{"compound": "monoclinic hafnia", "system": "La_Hf-Hᵢ associate, net spin moment: 1 μB for charge +1, 0 μB for charge 0, metastable defect configuration for charge 0", "method": "HISS", "remark": "such values missed their lab check", "vertical photoluminescence energy for electron capture at charge +1 [eV]": 3.87}
{"compound": "α-quartz SiO2", "space_group": "P3221", "system": "interstitial Ir, net spin 1 μB at charge +2 and 2 μB at charge +1, in a metastable form at charge +1", "method": "DFT (r2SCAN)", "remark": "a lower electronic state was found; such energies were too low in their lab check", "vertical photoluminescence energy for electron capture at charge +2 [eV]": 3.01, "vertical photoionization energy for electron emission from charge state +1 [eV]": 6.32, "vertical optical emission energy, defect to valence band, charge +1 before capture [eV]": 0.28, "vertical photoionisation energy for hole release from charge state +2 [eV]": 3.60}
{"compound": "diamond cubic silicon", "system": "Al_Si-V_Si associate, net magnetization 2 μB (q = -1), 1 μB (q = -2)", "method": "DD-r²SCAN", "remark": "the spin is unsure; it has rearranged away from the named sites; such values missed their lab check", "vertical photoluminescence energy for electron capture at charge -1 [eV]": 0.11, "vertical photoionization energy for electron emission from charge state -2 [eV]": 0.30, "vertical optical emission energy, defect to valence band, charge -2 before capture [eV]": 0.84, "vertical photoionisation energy for hole release from charge state -1 [eV]": 1.04}
{"compound": "β-silicon nitride", "system": "V_N-V_Si associate, 3-fold Si-coordinated N site, mean distance 1.74 Å, total magnetic moment 1 μB for q = 0 and 0 μB for q = -1, metastable configuration for q = 0", "method": "hybrid DFT (HSE06)", "remark": "such energies were too low in their lab check", "vertical photoluminescence energy for electron capture at charge 0 [eV]": 3.67, "vertical photoionization energy for electron emission from charge state -1 [eV]": 5.36, "vertical optical emission energy, defect to valence band, charge -1 before capture [eV]": 0.41, "vertical photoionisation energy for hole release from charge state 0 [eV]": 2.10}